Calculated properties

| compound | symmetry | system | method | remark | result |
|---|---|---|---|---|---|
| β-Ga2O3 | C2/m | Be on Ga's site next to Sn on Ga's site, charge 0, on the Ga site with 4 O at 1.84 to 1.87 Å and the Ga site with 6 O at 1.94 to 2.08 Å, atom: Sn with 6 O at 2.02 to 2.12 Å, part of the defect | r²SCAN | - | ground-state partial charge on tin from Bader analysis 2.55 e |
| interstitial Sn in amorphous SiBCN containing 8% H | - | net charge 0, mean of the cells | r²SCAN | the glass is a bond-switching model | Bader charge of Sn at the transition state of migration 1.27 e; N↑ − N↓ at the saddle point of migration 0.0 μ_B; minimum Sn–neighbour separation at the saddle point of the migration path 2.24 Å; host strain energy at the saddle point of the hop 3.08 eV |
| NbN (niobium nitride) | P-6m2, hexagonal | tin diffusion by exchange with a vacancy, replacing niobium, with a niobium-site vacancy as its partner | r²SCAN | - | net Bader charge of the Sn atom in the transition state 1.35 e; μ(Sn) at the transition state 0.08 μ_B; defect relaxation volume in the saddle-point configuration 2.4 Å3; d_min(Sn-N) at the TS 2.27 Å; d_min(Sn-Nb) at the TS 2.85 Å |
| ScAl | Pm-3m, cubic | tin at the scandium position | r²SCAN | - | Bader charge on Sn -0.88 e; Sn magnetic moment 0 μ_B; relaxation volume ΔV_rel 3.1 Å3; shortest tin-aluminum distance 3.02 Å; shortest tin-scandium distance 3.22 Å |
| Sn-for-Ir substitution in amorphous Ir45Ta55 | - | averaged over the different sites | r²SCAN | a learned potential made the glass | Bader charge of Sn 0.10 e; atomic volume of Sn from Bader analysis 17.2 Å3; atomic magnetic moment of Sn 0 μ_B; shortest interatomic distance from Sn 2.62 Å |
| Mo2C | Pbcn | Sn migration by the interstitial mechanism, axes a < c < b | r²SCAN | - | net Bader charge of the Sn atom in the transition state 0.25 e; μ(Sn) at the transition state 0 μ_B; defect relaxation volume in the saddle-point configuration 22.2 Å3; d_min(Sn-Mo) at the TS 2.41 Å; d_min(Sn-C) at the TS 2.77 Å |
| TiTaN2 | I41/amd | Sn migration by the interstitial mechanism, an ordered alloy | r²SCAN | - | tin Bader net charge in the minimum-energy state -0.78 e; local magnetic moment on Sn in the most stable configuration 0 μ_B; defect relaxation volume in the ground state 33.5 Å3; shortest Sn–Ti interatomic distance in the most stable configuration 2.43 Å; shortest Sn–Ta interatomic distance in the most stable configuration 2.52 Å; shortest Sn–N interatomic distance in the most stable configuration 2.57 Å |
| HfN (hafnium nitride) | Fm-3m, cubic | tin diffusion by exchange with a vacancy, replacing nitrogen, with a nitrogen-site vacancy as its partner | r²SCAN | - | net Bader charge of the Sn atom in the transition state -1.55 e; μ(Sn) at the transition state 0 μ_B; defect relaxation volume in the saddle-point configuration 30.7 Å3; d_min(Sn-Hf) at the TS 2.49 Å; d_min(Sn-N) at the TS 3.00 Å |